Calculated properties

Compound	Space group	Functional	Result
Zr6NbAu	I4/mmm, tetragonal	r2SCAN	abs(C_Q) for Au 24.6 MHz; highest NQR transition frequency for Au 12.3 MHz
Ti2AuZn2	P4/mbm, tetragonal	r2SCAN	abs(C_Q) for Au 289 MHz; highest NQR transition frequency for Au 145 MHz
TiIrSi	Pnma, orthorhombic	r2SCAN	abs(C_Q) for Ir 158 MHz; highest NQR transition frequency for Ir 82.1 MHz
Ba2Pt4AuIn3	P-4m2	r2SCAN	abs(C_Q) for Au 62.0 MHz; highest NQR transition frequency for Au 31.0 MHz
Sc3NiIr2	Cmmm, orthorhombic	r2SCAN	abs(C_Q) for Ir 149 MHz; highest NQR transition frequency for Ir 75.0 MHz
Pd12CuAu6	R-3, rhombohedral	r2SCAN	abs(C_Q) for Au 13.6 MHz; highest NQR transition frequency for Au 7.59 MHz
Rb2Hg2ThI6	C2/m, monoclinic	r2SCAN+rVV10	abs(C_Q) for Hg 43.1 MHz; highest NQR transition frequency for Hg 22.2 MHz
Sr2Au2BiP	P-6m2, hexagonal	r2SCAN+rVV10	abs(C_Q) for Bi 374 MHz; highest NQR transition frequency for Bi 62.3 MHz
MoAuAl2	P4/mmm	r2SCAN	abs(C_Q) for Au 494 MHz; highest NQR transition frequency for Au 247 MHz
Ba2Au6GaSi2	R-3m, rhombohedral	r2SCAN	abs(C_Q) for Au 496 MHz; highest NQR transition frequency for Au 250 MHz
TiIrAl3	Pm-3m	r2SCAN	abs(C_Q) for Ir 31.1 MHz; highest NQR transition frequency for Ir 16.3 MHz
Na2Au2Si	C2/c, monoclinic	r2SCAN	abs(C_Q) for Au 463 MHz; highest NQR transition frequency for Au 235 MHz
Sc3PdAu2	P4/mmm, tetragonal	r2SCAN	abs(C_Q) for Au 18.9 MHz; highest NQR transition frequency for Au 9.44 MHz
CaIrPdGa2	P4/nmm, tetragonal	r2SCAN	abs(C_Q) for Ir 231 MHz; highest NQR transition frequency for Ir 116 MHz
Ba2Sr5Zn	Pbam	r2SCAN	abs(C_Q) for Zn 3.91 MHz; highest NQR transition frequency for Zn 1.10 MHz
K3Sr2IrO6	C2/m	r2SCAN	abs(C_Q) for Ir 414 MHz; highest NQR transition frequency for Ir 207 MHz